With r²SCAN with spin–orbit coupling, we obtain for holes in BaLaCuO3 in Cmcm, orthorhombic a Seebeck coefficient at 300 K (doping 1e+18 per cm³) of 756 μV/K, a Seebeck coefficient at 300 K (doping 1e+19 per cm³) of 558 μV/K, a Seebeck coefficient at 300 K (doping 1e+20 per cm³) of 360 μV/K and a Seebeck coefficient at 300 K (doping 1e+21 per cm³) of 165 μV/K. With HSE06 with spin–orbit coupling, we obtain for holes in AgCdAlTe3 in Cm, monoclinic a highest power factor over relaxation time (300 K) of 8.6 ×10¹⁰ W/(m K² s), a highest power factor over relaxation time (600 K) of 19 ×10¹⁰ W/(m K² s) and a highest power factor over relaxation time (900 K) of 29 ×10¹⁰ W/(m K² s). With r²SCAN+rVV10, we obtain for AgSbP2S6 in P-1, triclinic a rms displacement along one axis at 298 K (Ag) of 0.232 Å, a rms displacement along one axis at 298 K (Sb) of 0.129 Å, a rms displacement along one axis at 298 K (P) of 0.106 Å and a rms displacement along one axis at 298 K (S) of 0.125 Å. With r²SCAN+rVV10, we obtain for CdZn3Te4 in P-43m, cubic a specific heat at 300 K of 0.237 J/(g K). Calculations on holes in MgCdS2 in P-4m2 with HSE06 with spin–orbit coupling yield a highest power factor over relaxation time (300 K) of 17 ×10¹⁰ W/(m K² s), a highest power factor over relaxation time (600 K) of 53 ×10¹⁰ W/(m K² s) and a highest power factor over relaxation time (900 K) of 84 ×10¹⁰ W/(m K² s). With r²SCAN+rVV10 and r²SCAN, we obtain for Zn5Te4S in Imm2, orthorhombic an electron Frohlich coupling of 0.302, an electron polaron binding of 8.7 meV, an electron polaron mass of 0.15 m_e, a hole Frohlich coupling of 0.592, a hole polaron binding of 17 meV and a hole polaron mass of 0.45 m_e. Calculations on beta1-K2ThF6 with DFT-r2SCAN yield an electron Frohlich coupling of 9.47, a hole Frohlich coupling of 13.8 and a mean longitudinal polar phonon of 46 meV. With DFT-r2SCAN, we obtain for YBi(PO4)2 in I-4m2, tetragonal (temperature: 300 K) a frequency below which heat is carried (50%) of 63 cm-1 and a frequency below which heat is carried (90%) of 209 cm-1.